First-principles data

(0001)-oriented β-Si3N4 with 6.0 NH2 and 6.0 NH surface species per nm², band of the symmetric C-H stretch of CH3 bonded to Si (2 modes per cell) at the reacting site after the step N-H* + SiMe3(NMe2) → N-SiMe2(NMe2)* + CH4, 1.5 nm² cell by r2SCAN+rVV10 (remark: such values missed their lab check in r2SCAN+rVV10; the product may have lower forms) -> intensity-weighted mean harmonic frequency 3002 cm⁻¹, ν_anh (Morse estimate) 2873 cm⁻¹, harmonic freq. (deuterated, H → D) 2156 cm⁻¹
4H-SiC, carbon self-interstitial complexed with antisite silicon on the carbon sublattice, 4H polytype, charge 0, C1 symmetry, local vibrational mode: the 2nd highest of 3 by RPBE at r2SCAN's lattice (remark: may lie within the host's longitudinal optical band) -> harmonic vibrational wavenumber 982 cm⁻¹